Calculated properties

In the lab, RbOH (orthorhombic) shows a formation enthalpy of -413 kJ/mol (298 K). Within DFT-PBE, RbOH in Cmc21 is found to have a ΔEf of -1.28 eV per atom.
Within r2SCAN+U, Pb₄Fe₃O₈ in Amm2, No. 38 is found to have a ΔEf of -1.43 eV per atom.
CaPt(CN)₂ in P2₁/m, No. 11 was studied in DFT-r2SCAN, where its ΔEf equals -0.40 eV per atom.
GdZnPO in R3̄m, No. 166 was studied in r2SCAN+rVV10, where its ΔEf equals -2.07 eV per atom.
Within DFT-PBE, MoCr₂C₂ in Pnma, No. 62 is found to have a ΔEf of -0.09 eV per atom.
Pt₈Ga₃Ge in Pm, No. 6 was studied in DFT-r2SCAN, where its ΔEf equals -0.52 eV per atom.
TlAg₂(CN)₃ in Cm, No. 8 was studied in DFT-r2SCAN, where its ΔEf equals 0.39 eV per atom.
La₃Pt₄ in I4̄3d, No. 220 was studied in DFT-PBE, where its ΔEf equals -1.07 eV per atom.
Within DFT-r2SCAN, Ta₃B₄ in Immm, No. 71 is found to have a ΔEf of -0.83 eV per atom.
As measured, MoCl3 (C2/m) has a formation enthalpy of -403.3 kJ/mol (α, 298.15 K). Within DFT-r2SCAN, alpha-MoCl3 in C2/m is found to have a ΔEf of -1.21 eV per atom.
Within DFT-r2SCAN, CsLi₂F₃ in Cmc2₁, No. 36 is found to have a ΔEf of -3.04 eV per atom.
AgTaS3 in Pnma was studied in DFT-r2SCAN, where its ΔEf equals -0.76 eV per atom.
Within r2SCAN+rVV10, CsAgAu₂Te₂ in Cccm, No. 66 is found to have a ΔEf of -0.41 eV per atom.
KNiSbO₄ in Cm, No. 8 was studied in DFT-r2SCAN, where its ΔEf equals -1.57 eV per atom.
Ca₂LaBiO₆ in Pc, No. 7 was studied in DFT-PBE, where its ΔEf equals -2.40 eV per atom.
When LiH (Fm-3m) is measured, the formation enthalpy is -90.5 kJ/mol (298.15 K). LiH in Fm-3m was studied in DFT-PBEsol, where its ΔEf equals -0.45 eV per atom.
Eu₂Pd₄PtAu in P4/mmm, No. 123 was studied in DFT-r2SCAN, where its ΔEf equals -0.63 eV per atom.
Within DFT-r2SCAN, HfTi₃As₂ in Pmn2₁, No. 31 is found to have a ΔEf of -0.96 eV per atom.
Within r2SCAN+rVV10, MgPdBr₆ in R3, No. 146 is found to have a ΔEf of -0.83 eV per atom.
KBaPt₂As₂ in P6̄m2, No. 187 was studied in DFT-r2SCAN, where its ΔEf equals -0.81 eV per atom.
HoBiSe in P4/nmm, No. 129 was studied in DFT-r2SCAN, where its ΔEf equals -1.35 eV per atom.
AlMoO₄ in P1̄, No. 2 was studied in DFT-r2SCAN, where its ΔEf equals -2.57 eV per atom.
IrP₃H₆ in P3̄1m, No. 162 was studied in DFT-r2SCAN, where its ΔEf equals -0.27 eV per atom.
When As (yellow) is measured, the formation enthalpy is 14.6 kJ/mol (298 K). As in Cmmm, No. 65 (no spin) was studied in DFT-PBE, where its ΔEf equals 0.17 eV per atom.